Computed values

* NiSi (nickel monosilicide) [Pnma, orthorhombic], interstitial S (S_i), S pushes one Ni aside and takes its lattice position, H2S/H2 atmosphere at 1 bar of each gas, barring compound formation: r2SCAN (remark: not checked against measurements) common logarithm of the equilibrium S-to-host atom ratio in solid solution at 100 °C -53.4, common logarithm of the equilibrium S-to-host atom ratio in solid solution at 400 °C -30.9, common logarithm of the equilibrium S-to-host atom ratio in solid solution at 800 °C -20.3
* borazine adsorbed on bare Cu(111), molecularly adsorbed at 1.14 per nm²: r²SCAN+rVV10 adsorption-induced deformation energy of the surface 0.09 eV, ΔE_def of the adsorbate 0.21 eV, interaction energy of the deformed adsorbate and surface -1.30 eV, change in nonlocal dispersion energy on adsorption -0.62 eV
* m-zirconium oxide, Mo-on-Zr substitution (Mo_Zr), charge +2, atom: Zr with 7 O at 2.04 to 2.24 Å, 4.0 Å from the defect: HSE06 ΔSCF on r²SCAN geometries (remark: such values missed their lab check, which had only other elements) Zr 3d core-level shift (CLS) referenced to the ideal bulk crystal 0.53 eV
* monoclinic ZrO2, space group P21/c, with Ce substituted on 6.25% of the cation sublattice, σ = 0, single SQS configuration, Zr30Ce2O64: r²SCAN+rVV10 (remark: not checked against measurements) average high-frequency dielectric constant ε∞ 5.01
* clean amorphous InGaZnO4, Cl atom (bonded to Ti, and to In of the surface) of intact adsorbed TiCl4, surface coverage 0.86 nm⁻²: r²SCAN on r²SCAN+rVV10 geometries (remark: one small patch, and a learned potential made the glass) Bader effective charge of chlorine in the ground state -0.62 e, atoms-in-molecules (AIM) charge on Cl with the core vacancy present and its charge counted 0.03 e, Bader electrons gained by the adsorbate upon core-hole creation (overestimates the charge transfer) 0.23
* amorphous SiO2 with 4.1 OH per nm², loss peak (mostly the O-H stretch of OH bonded to Si; the higher in wavenumber of 2 such) in the infrared difference spectrum (after less before, reacting groups only, field normal to the surface, 20 cm-1 line width) of the step O-H* + SiMe3Cl → O-SiMe2Cl* + CH4, 1.5 nm² cell: r²SCAN+rVV10 (remark: such values missed their lab check in r2SCAN+rVV10; one small patch, and a learned potential made the glass; the product may have lower forms) harmonic normal-mode frequency 3861 cm⁻¹
* clean GaAs(001) β2(2×4), reaction GaCl3(g) → GaCl2* + Cl* (dissociative adsorption; GaCl2 goes to the Ga atom and Cl to the As atom) at a threefold atom at the trench's edge and the dimer atom that it bears (bare Ga and bare As), periodic surface cell, 2.55 nm²: r²SCAN+rVV10 d(Ga–Ga) at the TS (bond formed) 2.98 Å, TS distance between the Cl and As atoms that become bonded 2.34 Å, R(Ga-Cl) in the transition-state geometry, bond broken 2.75 Å, minimum possible magnitude of the imaginary frequency at the saddle point 84 cm⁻¹
* adsorbate-free W(110) surface, ordered monolayer of the carboxylic acid C19H38O2 (R-COOH → RCOO* + ½ H2, R = octadecyl), Γ = 3.54 molecules nm⁻², 1/cell: rev-vdW-DF2 (remark: not checked against measurements; a carboxylate has bent over, and binds through its carbon too) energy change per molecule on reaction of the gas with the uncoated surface (negative if energy is released) -3.80 eV, energy change per unit area on reaction of the gas with the uncoated surface (negative if energy is released) -13.5 eV/nm²
* body-centered cubic niobium metal, interstitial H (H_i), ground-state configuration along the migration path: r2SCAN (remark: the same calculation in PBEsol missed its lab check) relaxation volume 3.2 Å^3
* gaseous GaHCl, name: chlorohydridogallium: r²SCAN-D4//ωB97X-D3(BJ) (remark: not checked against measurements) vertical ionization potential 8.77 eV, adiabatic ionisation potential (AIP) 7.67 eV, vertical electron affinity EA_v 1.32 eV, EA (adiabatic) 1.84 eV, E(neutral) − E(anion) at the anion's equilibrium geometry 2.23 eV
* 6-layer stack of H-MoTe2 in AbA BcB AbA BcB AbA BcB stacking, sites labeled bottom to top, uppercase for anions and lowercase for cations: rev-vdW-DF2 with spin-orbit coupling (remark: not checked against measurements) VBM at K relative to the vacuum level above -4.945 eV, layer 1 character of the valence-band maximum (bottom layer = 1) 0.00 %, layer 2 character of the valence-band maximum (bottom layer = 1) 22 %, layer 3 character of the valence-band maximum (bottom layer = 1) 2 %, layer 4 character of the valence-band maximum (bottom layer = 1) 45 %, layer 5 character of the valence-band maximum (bottom layer = 1) 2 %
* OH adsorbed on bare wurtzite ZnO(10-10), coverage 0.75 per nm², intact: RPBE-D3//r²SCAN+rVV10 (remark: not checked against measurements; a self-trapped state could be lower; the gap nearly closes, so it's sensitive to the cell and method) adsorption energy E_ads (negative = exothermic) -1.96 eV